Q: What does PBEsol give for P diffusing along the Σ7 (321) grain boundary with symmetric tilt about [-111] in face-centred cubic Rh (remark: the same calculation in r2SCAN missed its lab check)?
A: The segregation energy from its most stable site in bulk Rh (negative if bound) is -1.65 eV.

Q: What does r2SCAN give for Ta diffusion along the Si-terminated 3C-SiC(111)/Rh(111) coincidence interface (lattices matched 4:3 by surface cells, in-plane rotation 30°, SiC lattice strained to fit by 0.7% and 0.7%) (remark: this method missed its lab check; an idealized interface)?
A: The segregation energy from its most stable site in bulk Rh (negative if bound) is -0.11 eV.

Q: What does r2SCAN give for Pb diffusion along the coincidence interface of Rh(111) with Al-terminated α-Al2O3(0001) (lattices matched 3:1 by surface cells, in-plane rotation 30°, Al2O3 lattice strained to fit by -2.2% and -2.2%) (remark: this method missed its lab check; an idealized interface; the cell's two interfaces act on each other across the thin layer)?
A: The segregation energy from its most stable site in bulk Rh (negative if bound) is -1.23 eV.

Q: What does r2SCAN give for interfacial diffusion of Zr along the Ti-terminated Rh(111)–TiN(111) coincidence boundary (lattices matched 16:13 by surface cells, in-plane rotation 13.9°, TiN lattice strained to fit by -0.4% and -0.4%) (remark: this method missed its lab check; an idealized interface; metastable, as the host can rebuild around the defect)?
A: The segregation energy from its most stable site in bulk Rh (negative if bound) is 0.05 eV.